First-principles data

Compound, Space group, Functional, Result
PbZn4Se5, I4/mmm, PBEsol, V/N 20.6 A^3/atom
K2NaNb3O9, P3m1, PBEsol0, theoretical band gap Eg 4.45 eV